Computed values

wurtzite AlAs (space group P63mc)
functional: MACE-MPA-0+D3(BJ) (machine-learned potential)
GH: 32.96 GPa
polycrystalline Young's modulus (Hill): 88.16 GPa
elastic modulus C11: 133.8 GPa
elastic modulus C12: 72.24 GPa
elastic modulus C13: 57.76 GPa
elastic modulus C33: 171.9 GPa
lab value: AlAs (F-43m): shear modulus 42.4 GPa, Young's modulus 116 GPa

S2Sn, 2D form
functional: HSE06
electron affinity χ: 4.96 eV

monoclinic NbSb4Ta (space group P2/c), 2 + 2 superlattice
functional: PBEsol
formation energy: -0.26 eV atom⁻¹

cubic H7OZr4 (space group P-43m)
functional: PBE
remark: doubtful
density of states within about 0.4 eV of the Fermi energy: 0.297 states/eV per atom

tetragonal Li2NbO7SrTa (space group I4mm), 1 + 1 superlattice
functional: SevenNet-l3i5 (machine-learned potential)
formation energy: -2.71 eV atom⁻¹

monoclinic GaN6Sc4Y (space group P2/c), 2 + 2 superlattice
functional: mBJ
calculated VBM–CBM gap: 1.49 eV

hexagonal CoFe (space group P-6m2)
functional: r2SCAN
remark: doubtful
highest spin moment of any atom: 2.804 Bohr magnetons
lab value: Fe0.5Co0.5 (alloy): ordered moment 2.9 μB (for Fe, neutron diffraction)

Sb2SeTe2, sheet, two layers, parallel, Te over Sb
functional: SevenNet-l3i5+D3(BJ) (machine-learned potential)
adhesion energy between the two layers: 0.335 J m⁻²

monoclinic Bi2Na2S3Te (space group Cm)
functional: HSE06
calculated VBM–CBM gap: 1.72 eV

ClZr, 2D form, two layers, turned 180°, Cl over Zr
functional: LDA
vacuum work function: 4.06 eV

GeSb2Se4, 2D form
functional: HSE06
remark: doubtful
ionization potential: 5.80 eV

monoclinic CoFe2Mn2NiPt2 (space group Pc), 2 + 2 superlattice
functional: MACE-MPA-0 (machine-learned potential)
formation energy: 0.01 eV atom⁻¹